DFT results

According to r2SCAN, Li on Ga's site next to Si on Ga's site in β-Ga2O3 (C2/m) (charge +1, at a 4-fold site of Ga, C1 symmetry) has a mean distance from Si to 2 O neighbours (for the defect's Si) of 1.633 Å and a net spin moment of 2 μB.

At the r2SCAN+rVV10 level, the reaction Zn(C2H5)2(g) + H* → ZnC2H5* + C2H6(g) (exchange with a surface group; the molecule's C atom bonds to the surface group's H atom, and the rest of the molecule stays on the surface) at a surface N atom on H-covered AlN(000-1) surface (H on three top atoms in four, 1.00 nm² cell) (remark: its k-points omit Γ, so the gap may be too wide) shows a lowest unoccupied level of the slab (after the step, with any gaseous product gone, relative to vacuum) of -1.07 eV.

At the r2SCAN level, an O atom (bonded to 1 In and 2 Ga; 3.44 Å from the defect) at interstitial H (charge -1; as a hydroxyl; nearest metals Ga at 2.4 Å, In at 2.7 Å, Ga at 3.0 Å, Ga at 3.3 Å and Ga at 3.4 Å) in In-Ga-Zn oxide (amorphous, 1:4:1 metal atomic ratio) (remark: such values missed their lab check; a learned potential made the glass; metals trap two of the electrons, and in HSE06 such forms are almost never as stable as charge +1; includes a lasting rearrangement of the glass) shows a quadrupole coupling C_Q of ¹⁷O of 6.67 MHz and a field-gradient asymmetry η of 0.12.

According to LAK ΔSCF on r2SCAN geometries, an In atom (with a share of the trapped electrons; neighbours O at 2.21, 2.22, 2.24, 2.29 and 2.49 Å; nearest metal In at 2.99 Å; 1.98 Å from the defect) at an O vacancy with one H 2.5 Å away (charge -1; as H on metal; the missing O was bonded to 3 In; the metals nearest to the vacant site are In at 1.7 Å, In at 2.0 Å, In at 2.5 Å, In at 3.3 Å and In at 4.0 Å) in non-crystalline In2O3 (remark: not checked against measurements; a learned potential made the glass; it may ionize in a larger cell; metals trap two of the electrons, and in HSE06 such forms are almost never as stable as charge +1; without the cell's charged background, about 0.2 eV higher per unit of positive charge) has a core-level In 3d binding-energy shift (relative to its element's mean in the defect-free film) of -0.16 eV.

According to PBE0-D3(BJ)//ωB97X-D3(BJ), the gas-phase dissociation Ni(CO)2(NCMe) → Ni(CO)2 + MeCN (NCMe: acetonitrile) (remark: not checked against measurements) has a bond dissociation energy at 0 K of 1.06 eV.

At the LAK ΔSCF on r2SCAN geometries level, an O atom (neighbours Ga at 1.80 Å (which has 4 O), Ga at 1.85 Å (4 O), In at 2.28 Å (5 O); 3.38 Å from the defect) at an O vacancy (charge +2; the missing O was bonded to 1 In and 2 Ga; nearest metals Ga at 2.4 Å, In at 2.5 Å, Ga at 3.4 Å, In at 3.4 Å and Ga at 3.4 Å) in In-Ga-Zn oxide (amorphous, 2:3:1 metal atomic ratio) (remark: not checked against measurements; a learned potential made the glass; includes a lasting rearrangement of the glass; without the cell's charged background, about 0.2 eV higher per unit of positive charge) shows a core-level O 1s binding-energy shift (relative to its element's mean in the defect-free film) of -0.14 eV.

According to r2SCAN-D4/SMD//B3LYP-D4, the wet HF etch of the Si-O bond in Si(CH2CH2CF3)(CH3)2-OSiH3, a cluster representing a silylated oxide or low-k film (3 further explicit waters, etchant at 1 mol/L, associative path) (remark: this method missed its lab check; in ωB97M-V/SMD it lies below a neighboring minimum, so is no barrier from that side) has a Gibbs energy of the first transition state relative to the separated reactants (Si-F forms and 2 H transfers, 25 °C) of 97.8 kJ/mol and a Gibbs energy of the second transition state relative to the separated reactants (Si-O breaks and 2 H transfers, 25 °C) of 96.6 kJ/mol.

At the B3LYP-D4/C-PCM level, the first intermediate in the aqueous cleavage of the Si-O bond of SiF3-OGa(OH)2(H2O) (a cluster model of a silicate of Ga) by HF with H3O⁺ (3 further explicit waters, etchant at 1 mol/L, its parts already together, associative path; at this point: adduct) shows a Si-O distance (bond to the leaving group) of 1.609 Å.

According to PBE0-D3(BJ)//ωB97X-D3(BJ), the reactant complex of the gas-phase reaction MoH2Cp2 + SiCl(OSiH3)3 → MoHCp2Cl + SiH(OSiH3)3 (singlet; second reactant: a molecular model of a chloride; surface modeled: silica) (remark: not checked against measurements) has an enthalpy at 298 K relative to the separated reactants of -33.8 kJ/mol.

According to HSE06 on r2SCAN geometries, diamond:As (Fd-3m host, 0.781% As occupancy of the C sites, 1.4×10²¹ dopants per cm³) (periodic array of neutral dopants, at the undoped r2SCAN lattice, no spin-orbit coupling) (remark: not checked against measurements) has a shift on doping of the lowest level into which the conduction band edge splits of -0.279 eV, a spectral weight of the lowest level into which the conduction band edge splits of 47 %, a shift on doping of the second-lowest level into which the conduction band edge splits of -0.083 eV and a spectral weight of the second-lowest level into which the conduction band edge splits of 49 %.

According to RPBE on r2SCAN geometries, Hf substituting for Sc in ScAl (Pm-3m, no. 221) (remark: not checked against measurements) has a solution energy (against bulk Hf and bulk Sc) of 0.47 eV.

At the finite-field PBEsol level, those unreacted S-H bonds that were held in place (1 per cell) around the step S-H* + Hf(NMe2)4 → S-Hf(NMe2)3* + HNMe2 on Ge(100)-(2×1):H,SH (one of each per dimer, SH at the same end of every dimer in a row) (1.3 nm² cell) (remark: not checked against measurements; each bond is taken as a local mode) shows a summed infrared intensity of their stretches (before the step, field normal to the surface) of 0.0 km/mol.

At the LAK on r2SCAN geometries level, a Ga atom (with a share of the trapped electrons; neighbours O at 1.84, 1.98 and 1.98 Å; nearest metal Ga at 2.48 Å; 1.42 Å from the defect) at an O vacancy with one H 2.1 Å away (charge -1; as H on metal; the missing O was bonded to 2 Ga and 1 Zn; the metals nearest to the vacant site are Ga at 1.4 Å, Ga at 1.4 Å, Zn at 2.1 Å, In at 3.1 Å and Zn at 3.1 Å) in In-Ga-Zn oxide (amorphous, 1:1:2 metal atomic ratio) (remark: such values missed their lab check; a learned potential made the glass; metals trap two of the electrons, and in HSE06 such forms are almost never as stable as charge +1) shows a quadrupole coupling C_Q of ⁷¹Ga of -33.7 MHz and a field-gradient asymmetry η of 0.78.

According to LC-ωPBE-D3(BJ)/SMD//B3LYP-D4, the attack of HF on Si(OH)3-OSn(OH)3 (a cluster representing tin silicate) that breaks the Si–O bond in water (3 further explicit waters, etchant at 1 mol/L, associative path) (remark: this method missed its lab check; the change with temperature is unreliable; the metal has fewer neighbors than in many solids, so may react far more easily than its film; the metal may hold too few waters; forms with a further bridge, which can be much lower, were left out) has a log10 of the Eyring rate per bond in s⁻¹ (80 °C, 1 mol/L of etchant) of 5.8.

At the r2SCAN with a full core hole level, an O atom (neighbours Zn at 2.06 Å (which has 4 O), In at 2.14 Å (6 O), In at 2.20 Å (5 O), In at 2.22 Å (5 O); 2.68 Å from the defect) at an O vacancy (charge +2; the missing O was bonded to 2 In and 2 Zn; nearest metals Zn at 2.2 Å, In at 2.5 Å, Zn at 2.6 Å, In at 2.7 Å and Zn at 3.6 Å) in In-Ga-Zn oxide (amorphous, 3:1:1 metal atomic ratio) (1 eV broadening, energy scale calibrated to ZnO's measured peak) (remark: not checked against measurements; a learned potential made the glass) shows a peak cross-section of the O K-edge absorption (1st of 2 peaks) of 1.16 Mb and a peak cross-section of the O K-edge absorption (2nd of 2 peaks) of 0.77 Mb.

At the r2SCAN level, lithium fluoride (Fm-3m, no. 225) (in shear on (110) along [1-10], other stresses relaxed) shows a shear modulus (at small strain) of 47 GPa.

At the r2SCAN+rVV10 level, a C atom (in CH3Zn; bonded to 3 H and Zn) of reacted ZnMe2 (split into CH3ClZn (with Cl from the slab, with no bond to the surface) and CH3 (on Si)) on chlorine-passivated Si(100)-2×1 surface with a single Cl on every dimer atom (coverage 0.85 per nm²) (remark: other products may be lower) shows a bond length C-H of 1.09 Å, a bond length C-Zn of 1.90 Å and a height above the adsorbate-free surface's top heavy atom of 2.6 Å.

According to r2SCAN, an O atom (bonded to 2 In and 2 Ga; 2.50 Å from the defect) at an O vacancy holding one H (charge -1; as H on metal; the missing O was bonded to 3 In and 1 Ga; nearest metals Ga at 1.8 Å, In at 2.2 Å, In at 2.4 Å, In at 2.7 Å and Ga at 2.8 Å) in amorphous InGaO_x (In/Ga = 1/2) (remark: not checked against measurements; a learned potential made the glass; metals trap two of the electrons, and in HSE06 such forms are almost never as stable as charge +1; includes a lasting rearrangement of the glass; without the cell's charged background, about 0.2 eV higher per unit of positive charge; with the core hole its sign may differ) has an initial-state O 1s binding-energy shift (relative to its element's mean in the defect-free film) of 0.51 eV and an initial-state O 1s binding-energy shift (relative to the same atom without the defect) of 0.13 eV.

At the PBEsol level, the band of the antisymmetric Mo-N stretch of N bonded to C and three Mo (the higher in wavenumber of 2 such; one mode per cell) at the reacting site after the step NMe2* → NMe* + CH3* (earlier: NMe2 is adsorbed alone) on clean (110) surface of molybdenum (1.1 nm² cell) (remark: the product may have lower forms) shows a mean length of the stretching bonds of 2.091 Å.

At the optB88-vdW//rev-vdW-DF2 level, the surface reaction between Al(CH3)3* and RhCl(PF3)2* giving Al(CH3)3Cl* and Rh(PF3)2* on rhodium (100) (remark: this method puts whole depositions too far uphill; a bond is so stretched that an adsorbate may be little more than its pieces; a ligand is bound by another atom than usual) shows a reaction energy (each species adsorbed separately) of 0.93 eV.

At the HSE06 level, interstitial H near the interface of HfO2/SiO2 on Si(001) (2.8 Å into the amorphous SiO2 from interface 3, the second interface of SiO2 with HfO2, bonded to 1 O at charge +1, bonded to 1 Hf at charge -1, Fermi level at the VBM of Si, against H2 molecules) (remark: one site in one model; not checked against measurements) shows a formation energy (charge +1) of -0.10 eV and a formation energy (charge -1) of 1.33 eV.

According to r2SCAN, a Ga atom (bonded to 4 O; to 5 O without the defect; 2.07 Å from the defect) at an O vacancy (charge +2; the missing O was bonded to 1 In, 1 Ga and 2 Zn; nearest metals Ga at 2.1 Å, Zn at 2.4 Å, In at 2.6 Å, Zn at 2.8 Å and In at 3.1 Å) in In-Ga-Zn oxide (amorphous, 2:1:2 metal atomic ratio) (remark: not checked against measurements; a learned potential made the glass; includes a lasting rearrangement of the glass; without the cell's charged background, about 0.2 eV higher per unit of positive charge; with the core hole its sign may differ) has an initial-state Ga 1s binding-energy shift (relative to its element's mean in the defect-free film) of 0.46 eV and an initial-state Ga 1s binding-energy shift (relative to the same atom without the defect) of 0.39 eV.

At the PBEsol on HSE06 geometries level, La on Zr's site next to interstitial H in ZrSiO4 (I41/amd) (charge +1, spin 1/2, about C1 symmetry, nucleus: Zr with 8 O at 2.06 to 2.30 Å, 2.22 Å from the atom with the most spin) (remark: this charge is never the stable one; the isotropic part is numerically unsure by about 3 MHz; the isotropic part lacks core polarization) shows an isotropic ⁹¹Zr hyperfine coupling a of 5.71 MHz.

At the harmonic transition-state theory on r2SCAN+rVV10//rev-vdW-DF2 level, the reaction Al(CH3)3* → Al(CH3)2* + CH3* on Al-terminated RuAl(100) precovered with 2.5 Me-amd per nm² (1.61 nm² cell, Me-amd: N,N'-dimethylacetamidinate) (remark: the same calculation in rev-vdW-DF2 missed its lab check on clean surfaces' barriers; the layer rearranges into a higher form than its reference, and a lower one may exist) shows a log10 of the forward rate constant in s⁻¹ (200 °C) of 1.1, a log10 of the forward rate constant in s⁻¹ (300 °C) of 3.2, a log10 of the forward rate constant in s⁻¹ (400 °C) of 4.7 and a log10 of the backward rate constant in s⁻¹ (300 °C, per site at unit coverages) of 5.0.